crystal; symmetry; functional; result
Cu3Pd3Ti2; R32; r2SCAN meta-GGA; "interband ε2 (0.5 eV) 18; interband ε2 (0.75 eV) 2.2; interband ε2 (1 eV) 9.8; interband ε2 (1.25 eV) 23; interband ε2 (1.5 eV) 32; interband ε2 (2 eV) 24"
Mg2Zr2Pt3; R3m; r2SCAN meta-GGA; "interband ε2 (3 eV) 10; interband ε2 (5 eV) 9.6"
YIrSn2; Cmcm; r2SCAN meta-GGA; "interband ε2 (0.5 eV) 23; interband ε2 (0.75 eV) 26; interband ε2 (1 eV) 23; interband ε2 (1.25 eV) 20; interband ε2 (1.5 eV) 26; interband ε2 (2 eV) 21"
La3AgZn2; P4/mmm; r2SCAN meta-GGA; "interband ε2 (0.5 eV) 62; interband ε2 (0.75 eV) 47; interband ε2 (1 eV) 32; interband ε2 (1.25 eV) 30; interband ε2 (1.5 eV) 27; interband ε2 (2 eV) 17"
SrScZrPt2; I-4m2; r2SCAN meta-GGA; "interband ε2 (0.5 eV) 62; interband ε2 (0.75 eV) 36; interband ε2 (1 eV) 18; interband ε2 (1.25 eV) 16; interband ε2 (1.5 eV) 15; interband ε2 (2 eV) 15"
Ir4HfScSi2; Amm2; r2SCAN meta-GGA; "interband ε2 (0.5 eV) 71; interband ε2 (0.75 eV) 42; interband ε2 (1 eV) 38; interband ε2 (1.25 eV) 27; interband ε2 (1.5 eV) 18; interband ε2 (2 eV) 15"
Zn6Ir; Fm-3m; r2SCAN meta-GGA; "interband ε2 (0.5 eV) 61; interband ε2 (0.75 eV) 93; interband ε2 (1 eV) 38; interband ε2 (1.25 eV) 20; interband ε2 (1.5 eV) 12; interband ε2 (2 eV) 11"
AlPt5Nb; P4/mmm; r2SCAN meta-GGA; "interband ε2 (0.5 eV) 8.2; interband ε2 (0.75 eV) 11; interband ε2 (1 eV) 25; interband ε2 (1.25 eV) 31; interband ε2 (1.5 eV) 35; interband ε2 (2 eV) 33"
InCuMg2; P63/mmc; r2SCAN meta-GGA; "interband ε2 (3 eV) 11; interband ε2 (5 eV) 2.9"
KPtSn3; I4mm; r2SCAN meta-GGA; "interband ε2 (3 eV) 13; interband ε2 (5 eV) 4.9"
Sr4AgIn3; P4/mmm; r2SCAN meta-GGA; "interband ε2 (0.5 eV) 48; interband ε2 (0.75 eV) 29; interband ε2 (1 eV) 16; interband ε2 (1.25 eV) 20; interband ε2 (1.5 eV) 13; interband ε2 (2 eV) 8.5"
AuF; Pnma; r2SCAN+rVV10; "interband ε2 (0.5 eV) 5.2; interband ε2 (0.75 eV) 4.0; interband ε2 (1 eV) 3.7; interband ε2 (1.25 eV) 3.8; interband ε2 (1.5 eV) 4.5; interband ε2 (2 eV) 8.2"